Computed values

formula & case & theory & remark & C_Q (e²qQ/h) of ¹⁷O [MHz] \\
\hline
a-InGaZnO4 & O atom (bonded to 3 In and 1 Ga at 2.11 to 2.19 Å), quenched structure 6, no defects & LAK on r2SCAN geometries & such values missed their lab check; a learned potential made the glass & -1.34 \\